DFT results

TaGe (P213), (111) surface by r2SCAN meta-GGA -> surface energy 2.1 J/m2
CaCrO4 (calcium chromate(VI)) (I4_1/amd) by r2SCAN meta-GGA -> density 3.17 g/cm³, energy above competing phases -173 meV/atom, cohesive energy 5.35 eV/atom; vs measured: density = 3.12 g/cm³